Calculated properties

According to DFT-LDA, Fe2Pd9Cu (space group P4/mmm) has a magnetic moment of 0.70 μ_B/atom.

According to DFT (PBEsol), NaLi<sub>2</sub>IrH<sub>6</sub> (space group P-3m1) has a ΔH<sub>f</sub> of -0.46 eV atom⁻¹.

According to DFT (r2SCAN), Mg2Ir3Ga (space group R-3m) (on the lattice of Mg2Co3Ga) has a mean NN distance of 2.585 angstrom and a mean bond length between the Ir site and its 6 nearest neighbours of 2.452 angstrom.

At the TM level, Pd3Ni3Ag2AuSn6 (space group R3) (remark: doubtful: it includes the strain energy of another functional's geometry) shows a ΔH<sub>f</sub> of -0.34 eV atom⁻¹.

At the DFT (r2SCAN) level, BaAg<sub>2</sub>Pd (space group Cmcm) (biaxially strained by -1.6% in the (100) plane) shows a unit cell dimension a of 4.581 angstrom, a cell parameter along the b axis of 10.87 angstrom, a c of 7.856 angstrom, a volumetric mass density of 7.805 g/cm3, a mean NN distance of 2.814 angstrom and a distance from palladium to the closest atom in its first coordination shell of 2.742 angstrom.

According to DFT-LDA, Ta8Nb2Pd (space group C2/m) has a density of states within about 0.4 eV of the Fermi energy of 0.979 states/eV per atom.

At the DFT (PBEsol) level, PuAl<sub>3</sub> (space group R-3m) (+3.6% [11-20] uniaxial strain) (remark: not the ground state) shows a magnetic moment of 1.35 μ_B/atom.

At the r²SCAN-L level, CaCu<sub>2</sub>Sn<sub>2</sub> (space group P4/nmm) shows a mean atomic volume of 21.3 Å3/atom.

According to PET-OMat-S (machine-learned potential), Co2CuAl (space group P4/mmm) has a ΔH<sub>f</sub> of -0.16 eV atom⁻¹.

According to AM05, Ta3Co7FeAl (space group P3m1) has a density of states within about 0.4 eV of the Fermi energy of 1.356 states/eV per atom, a spin polarization near the Fermi level of -9.90 % and a largest atomic spin magnetic moment of 1.757 μB.

At the DFT (r2SCAN) level, Ni<sub>2</sub>GeSi (space group P4/nmm) shows a mean atomic volume of 12.2 Å3/atom.

At the PET-OMAD-S (machine-learned potential) level, calcium dicarbide (space group I4/mmm) (biaxially strained by -1.2% in the (110) plane) shows a strain energy E<sub>s</sub> of 2.689 meV/atom and a mean in-plane stress (negative in compression) of -2.455 GPa.

At the DFT (r2SCAN) level, SrNiAgSi (space group R3m) (on the lattice of SrNiCuSi) shows a mean NN distance of 2.593 angstrom and a mean bond length between the Ag site and its 6 nearest neighbours of 2.549 angstrom.

At the hybrid DFT (HSE06) level, Cs<sub>2</sub>N<sub>3</sub>Cl (space group P4/mbm) (remark: doubtful) shows a hole effective mass m<sub>h</sub>* harmonically averaged over directions of 2.777 m_e.

At the DFT (PBEsol) level, Mo<sub>2</sub>NiCuAl<sub>4</sub> (space group Amm2) shows a density of states within about 0.2 eV of the Fermi energy of 0.637 states/eV per atom.

At the AM05+U+SOC level, Eu2HgSeTe2 (space group I4/mmm) shows a magnetic moment of 2.28 μ_B/atom.

At the MS-B86bl level, Co<sub>4</sub>Al<sub>3</sub>Si (space group R3) (remark: doubtful: it includes the strain energy of another functional's geometry) shows a ΔH<sub>f</sub> of -0.48 eV atom⁻¹.

At the SCAN level, CaNiSi<sub>2</sub> (space group P6<sub>3</sub>/mmc) (remark: doubtful: it includes the strain energy of another functional's geometry) shows a relative energy E<sub>rel</sub> (reference: Cmcm structure) of 26.46 meV/atom.

According to DFT (PBEsol), Al2Ga2SnO8 (space group C2/m) has a ΔH<sub>f</sub> of -2.34 eV atom⁻¹.

According to PBEsol0, In<sub>3</sub>GaAl<sub>2</sub>Sb<sub>5</sub>P (space group Cm) has an energy at which optical absorption first reaches 10 per micrometre of 2.323 eV, an optical reflectivity at a wavelength of 589 nm of 34.05 %, a refractive index at a wavelength of 589 nm of 3.774, an absorption index k at 589 nm of 0.316, a refractive index at a wavelength of 193 nm of 1.210 and an absorption index k at 193 nm of 2.788.

At the WC level, Ti3Fe4Ga (space group P4/mmm) (+4.5% biaxial strain in the (001) plane) shows an optical reflectivity at a wavelength of 589 nm of 55.86 %, a refractive index at a wavelength of 589 nm of 4.222, an absorption index k at 589 nm of 3.316, a refractive index at a wavelength of 193 nm of 1.293 and an absorption index k at 193 nm of 2.050.

According to DFT (r2SCAN), KBaMo<sub>6</sub>Te<sub>6</sub> (space group P-6) has a density of states within about 0.4 eV of the Fermi energy of 0.271 states/eV per atom.

At the hybrid DFT (HSE06) level, Pt<sub>4</sub>Cd<sub>3</sub>Al (space group I4/mmm) shows an elastic constant C<sub>33</sub> of 225.8 GPa, an elastic constant C<sub>44</sub> of 67.54 GPa, an isotropic aggregate V<sub>S</sub> of 2.002 km/s and an elastic Debye temperature θ<sub>D</sub> of 263.6 K.

According to DFT (r2SCAN), Ba<sub>2</sub>Li<sub>2</sub>HfS<sub>5</sub> (space group C2/m) has a K<sub>0</sub> of 46 GPa.

At the DFT (PBEsol) level, TiPtSi (space group P-62m) (remark: without LO-TO splitting) shows a maximum zone-center phonon frequency (no LO-TO splitting) of 411 cm^-1.

At the HSE12s level, W<sub>5</sub>Al<sub>2</sub>C<sub>3</sub> (space group R-3m) shows a theoretical E<sub>gap</sub> of 0.00 eV.

According to MACE-MPA-0+D3(BJ) (machine-learned potential), silicon chloride trifluoride (space group Cmc2<sub>1</sub>) (pressure: 4 GPa) (remark: without LO-TO splitting) has a maximum zone-center phonon frequency (no LO-TO splitting) of 937 cm^-1.

According to DFT (r2SCAN), TiTa<sub>2</sub>NiSi<sub>4</sub> (space group Pmm2) (pressure: 6 GPa) (remark: doubtful: it relaxed to a cell whose proportions differ from the given one's by over 8%) has a mean atomic volume of 14.0 Å3/atom.

According to hybrid DFT (HSE06), Co<sub>3</sub>AlCu<sub>2</sub> (space group Amm2) has a density of states within about 0.2 eV of the Fermi energy of 0.343 states/eV per atom, a spin polarization near the Fermi level of -27.12 % and a largest atomic spin magnetic moment of 1.927 μB.

At the GFN1-xTB (tight binding) level, germanium carbide (space group P3m1) (remark: doubtful: it relaxed to a cell whose proportions differ from the given one's by over 8%) shows a mean atomic volume of 13.2 Å3/atom.

According to MACE-MPA-0 (machine-learned potential), Ni<sub>3</sub>RhPt<sub>2</sub> (space group P3m1) (remark: without LO-TO splitting) has a maximum zone-center phonon frequency (no LO-TO splitting) of 263 cm^-1.

At the DFT (r2SCAN) level, BaCaNb<sub>2</sub>O<sub>6</sub> (space group P4/mmm) shows a density of states within about 0.2 eV of the Fermi energy of 0.254 states/eV per atom.